First-principles data

With DFT-HSE06, we obtain for a lithium dopant on a zinc site in cubic ordered ZnSe₀.₂₅S₀.₇₅ in P-43m (chemically ordered alloy) (remark: this charge state isn't settled) a closest lithium–sulfur distance, charge state +1 of 2.25 angstrom, an off-center displacement of Li (charge state +1) of 0.51 angstrom, a closest lithium–sulfur distance, charge state -1 of 2.36 angstrom and an off-center displacement of Li (charge state -1) of 0.06 angstrom.

With DD-RSH-CAM, we obtain for interstitial Li in galena (PbS) in Fm-3m a closest lithium–sulfur distance, charge state +1 of 2.46 angstrom.